crystal & case & functional & remark & polar soft-mode frequency ω$_{SM}$ along a [cm-1] & soft phonon frequency for polarization along b [cm-1] & polar soft-mode frequency ω$_{SM}$ along c [cm-1] & soft-mode dielectric strength normalised to the sum over all polar phonons (E ∥ a) & soft-mode fraction of the ionic dielectric tensor component ε$_{ion}$,bb & proportion of the ionic dielectric response along c arising from the soft phonon \\
\hline
anatase TiO2 with 1 Ge for Ti in 8 formula units & stress-free, space group P-42m, the ideal anatase cell's axes a ≤ b & r2SCAN+rVV10 & this method missed its lab check & 186 & 186 & 348 & 0.11 & 0.11 & 0.51 \\
perovskite phase of YAlO$_{3}$ & space group Pnma, zero stress, pseudocubic axes with a ≤ b ≤ c & PBEsol & the same calculation in r2SCAN+rVV10 missed its lab check & 221 & 231 & 231 & 0.63 & 0.32 & 0.32 \\
rutile TiO$_{2}$ with 2 Ti replaced by Nd and 1 oxygen vacancy in a supercell of 16 formula units & stress-free P1 cell, most stable atomic arrangement found, axes from the ideal rutile unit cell (a ≤ b) & PBEsol & the same calculation in r2SCAN+rVV10 missed its lab check; the rutile cell is partly reconstructed; the rutile cell can't hold a distortion that may lower it; the cell is polar, so this may be a frozen ferroelectric's response; undoped rutile TiO2 comes out much too soft & 198 & 205 & 64 & 0.13 & 0.12 & 0.15 \\
rutile TiO$_{2}$ supercell (16 formula units) with 1 Al and 1 P substituting for Ti atoms & stress-free P1 cell, most stable atomic arrangement found, axes from the ideal rutile unit cell (a ≤ b) & r2SCAN+rVV10 & this method missed its lab check; the rutile cell can't hold a distortion that may lower it; the cell is polar, so this may be a frozen ferroelectric's response; undoped rutile TiO2 comes out much too soft & 67 & 67 & 67 & 0.30 & 0.15 & 0.34 \\
Y-doped, O-deficient anatase TiO$_{2}$ (4 Y_Ti + 2 V_O in 8 f.u.) & lowest-energy config. found, stress = 0, SG C2/c, ideal anatase axes, a ≤ b & PBEsol & the same calculation in r2SCAN+rVV10 missed its lab check; the anatase cell is probably only metastable; the anatase cell is partly reconstructed & 319 & 112 & 112 & 0.28 & 0.28 & 0.28 \\
rutile modification of TiO$_{2}$ & (110) film strained 50% of the way to the lattice of SnO2, space group Ima2, the ideal rutile cell's axes a ≤ b & r2SCAN+rVV10 & this method missed its lab check; the cell is polar, so this may be a frozen ferroelectric's response; r2SCAN+rVV10 missed a lab check of how strain shifts anatase's soft mode; undoped rutile TiO2 comes out much too soft & 120 & 120 & 58 & 0.61 & 0.61 & 0.86 \\
Ruddlesden-Popper Sr$_{4}$Ti$_{3}$O$_{10}$ supercell (2 f.u.) in which Zr replaces 1 of the Ti atoms & C2/m symmetry, relaxed to zero stress, a ≤ b along the ideal RP parent axes & r2SCAN+rVV10 & this method missed its lab check & 82 & 83 & 126 & 0.26 & 0.24 & 0.15 \\
perovskite phase of BaZrO$_{3}$ & (001) film, -2% epitaxial strain, I4/mcm structure, pseudocubic cell with a ≤ b & r2SCAN+rVV10 & this method missed its lab check; r2SCAN+rVV10 missed a lab check of how strain shifts anatase's soft mode & 136 & 136 & 138 & 0.32 & 0.32 & 0.54 \\
rutile TiO2 with 2 Dy for Ti and 1 O vacancy in 16 formula units & lowest arrangement found, stress-free, space group P1, the ideal rutile cell's axes a ≤ b & LDA & the same calculation in r2SCAN+rVV10 missed its lab check; the rutile cell is partly reconstructed; the rutile cell can't hold a distortion that may lower it; the cell is polar, so this may be a frozen ferroelectric's response; undoped rutile TiO2 comes out much too soft & 53 & 246 & 53 & 0.13 & 0.12 & 0.56 \\
Ruddlesden-Popper Sr2TiO4 with 2 Ba for Sr in 4 formula units & lowest arrangement found, stress-free, space group Pmma, the ideal Ruddlesden-Popper cell's axes a ≤ b & LDA & the same calculation in r2SCAN+rVV10 missed its lab check & 92 & 92 & 214 & 0.11 & 0.11 & 0.37 \\
anatase-phase TiO$_{2}$ in which tin replaces 1 of the titanium atoms in 8 formula units & P$\bar{4}$2m film, (001) orientation, biaxial strain of 0%, a ≤ b along the ideal anatase axes & LDA & the same calculation in r2SCAN+rVV10 missed its lab check; r2SCAN+rVV10 missed a lab check of how strain shifts anatase's soft mode & 132 & 132 & 310 & 0.14 & 0.14 & 0.35 \\
perovskite phase of BaTiO$_{3}$ & (111) film clamped to the lattice of SrRuO3, space group R3m, pseudocubic axes a ≤ b ≤ c & LDA & the same calculation in r2SCAN+rVV10 missed its lab check; the cell is polar, so this may be a frozen ferroelectric's response; r2SCAN+rVV10 missed a lab check of how strain shifts anatase's soft mode & 126 & 132 & 132 & 0.89 & 0.52 & 0.52 \\
perovskite phase of SmScO$_{3}$ & space group Pnma, zero stress, pseudocubic axes with a ≤ b ≤ c & PBEsol & the same calculation in r2SCAN+rVV10 missed its lab check & 139 & 167 & 167 & 0.56 & 0.28 & 0.28 \\
rutile TiO$_{2}$ codoped with 1 Al_Ti and 1 F_O per 8 f.u. & most stable ordering identified (Cm), optimized at zero stress, undistorted rutile axes labeled so that a ≤ b & r2SCAN+rVV10 & this method missed its lab check; undoped rutile TiO2 comes out much too soft & 99 & 99 & 119 & 0.14 & 0.14 & 0.64 \\
TiO$_{2}$/SiO$_{2}$ superlattice (rutile phase, (100) stacking) & fully relaxed P2/m cell, 1/3 cation-plane repeat, ideal rutile coordinate system & LDA & the same calculation in r2SCAN+rVV10 missed its lab check; undoped rutile TiO2 comes out much too soft & 311 & 311 & 107 & 0.17 & 0.38 & 0.85 \\
anatase polymorph of TiO$_{2}$ with 4 Sc and 4 Sb incorporated substitutionally at Ti sites for every 8 formula units & lowest-energy config. found, stress = 0, SG I$\bar{4}$m2, ideal anatase axes, a ≤ b & LDA & the same calculation in r2SCAN+rVV10 missed its lab check & 277 & 277 & 421 & 0.37 & 0.37 & 0.75 \\
rutile TiO$_{2}$ supercell (8 formula units) with 2 Y and 1 W substituting for Ti atoms & lowest-energy configuration found, zero stress, space group Imm2, ideal rutile axes a ≤ b & LDA & the same calculation in r2SCAN+rVV10 missed its lab check; the cell is polar, so this may be a frozen ferroelectric's response; undoped rutile TiO2 comes out much too soft & 162 & 162 & 51 & 0.29 & 0.29 & 0.42 \\
perovskite CaTiO$_{3}$:Zr (1 Zr_Ti per 8 f.u.) & stress-free, space group P1, pseudocubic axes a ≤ b ≤ c & PBEsol & the same calculation in r2SCAN+rVV10 missed its lab check; the cell is polar, so this may be a frozen ferroelectric's response & 84 & 84 & 79 & 0.33 & 0.33 & 0.41 \\
rutile TiO$_{2}$ codoped with 1 Ca_Ti and 2 F_O per 16 f.u. & stress-free P1 cell, most stable atomic arrangement found, axes from the ideal rutile unit cell (a ≤ b) & PBEsol & the same calculation in r2SCAN+rVV10 missed its lab check; the rutile cell can't hold a distortion that may lower it; undoped rutile TiO2 comes out much too soft & 56 & 56 & 59 & 0.25 & 0.32 & 0.30 \\
perovskite CaTiO$_{3}$ with 1 Ga and 1 Nb both substituting for Ti per 8 formula units & most favorable arrangement found, cell and ions relaxed, space group P1, referred to pseudo-cubic axes a ≤ b ≤ c & r2SCAN+rVV10 & this method missed its lab check; functionals disagree on how polar it is; the cell is polar, so this may be a frozen ferroelectric's response & 81 & 60 & 121 & 0.13 & 0.75 & 0.22 \\
RP Sr$_{4}$Zr$_{3}$O$_{10}$ & P21/c symmetry, relaxed to zero stress, a ≤ b along the ideal RP parent axes & LDA & the same calculation in r2SCAN+rVV10 missed its lab check; the Ruddlesden-Popper cell can't hold tilts that may lower it & 144 & 144 & 156 & 0.15 & 0.15 & 0.20 \\
perovskite SrTiO$_{3}$:Ca (4 Ca_Sr per 8 f.u.) & one quasi-random cell, (001) film clamped to the lattice of SrRuO3, space group Pm, pseudocubic axes a ≤ b & LDA & the same calculation in r2SCAN+rVV10 missed its lab check; the perovskite cell's tilts and polarity may come from its cation order; for one orientation of the dopants; the cell is polar, so this may be a frozen ferroelectric's response; r2SCAN+rVV10 missed a lab check of how strain shifts anatase's soft mode; omits the quantum motion that keeps real SrTiO3 non-polar & 129 & 61 & 103 & 0.12 & 0.59 & 0.23 \\
rutile cell of 8 TiO$_{2}$ formula units in which germanium replaces 1 of the titanium atoms & P$\bar{1}$ phase in a (101) film epitaxially constrained to the IrO$_{2}$ lattice, referred to ideal rutile axes & PBEsol & the same calculation in r2SCAN+rVV10 missed its lab check; r2SCAN+rVV10 missed a lab check of how strain shifts anatase's soft mode; undoped rutile TiO2 comes out much too soft & 74 & 74 & 100 & 0.26 & 0.25 & 0.50 \\
rutile TiO$_{2}$ supercell (8 formula units) with 2 Al and 2 Ta substituting for Ti atoms & lowest arrangement found, stress-free, space group Imma, the ideal rutile cell's axes a ≤ b & r2SCAN+rVV10 & this method missed its lab check; undoped rutile TiO2 comes out much too soft & 118 & 118 & 127 & 0.46 & 0.46 & 0.54 \\